DFT results

r²SCAN+rVV10 predicts that PbCPH6Br3 (Pm) has an E_above_hull of 3 meV atom⁻¹, an E_coh of 3.19 eV per atom, a crystallographic density Dx of 3.82 g/cm3 and a formation energy E_f calculated with spin–orbit coupling (SOC) of -0.431 eV per atom.

DFT-r2SCAN predicts that Pd2AuAs (Cmcm) has an absorption cross section per unit volume of a small sphere in water from 400 to 700 nm of 18 μm²/μm³ and an absorption cross section per unit volume of a small sphere in water from 700 to 1350 nm of 5.0 μm²/μm³.

r²SCAN+rVV10 gives C6H16N2O6P2Pb (C2/c) a N 2p orbital occupancy per atom of 3.2, a N 2p-band center vs. VBM (occupied states) of -4.35 eV, a H 1s orbital occupancy per atom of 0.6, a H 1s-band center vs. VBM (occupied states) of -5.47 eV, a Pb 6s orbital occupancy per atom of 1.9 and a Pb 6s-band center vs. VBM (occupied states) of -5.48 eV.

DFT-r2SCAN predicts that V2Rh5Pt (Amm2) has an unscreened Drude plasma frequency ħω_p of 4.42 eV, a lowest plasmon energy of 10.04 eV, a solar absorptance of an opaque sample of 31 %, a daylight transmittance of a 10 nm film of 5 %, a spectral width of the indefinite-permittivity range of 0.00 eV and a mean imaginary part of the interband dielectric function from 800 to 2500 nm of 51.